First-principles data

crystal & symmetry & case & functional & energy of cleavage [J/m2] \\
\hline
Ti2N2ClBr & Pmm2 & sheet, 3 layers & r2SCAN+rVV10 & 0.26 \\
α-MoTe$_2$ & - & atomically thin sheet, 2 layers & r2SCAN+rVV10 & 0.37 \\